Calculated properties

ordered BaTe0.5S0.5 in R-3m; r2SCAN+rVV10; mean phonon frequency ⟨ω⟩ for Ba atoms: 85 cm-1; mean phonon frequency ⟨ω⟩ for Te atoms: 88 cm-1; mean phonon frequency ⟨ω⟩ for S atoms: 163 cm-1
GaAlCl4 in Pnna; r2SCAN and r2SCAN+rVV10; static dielectric constant κ: 16.5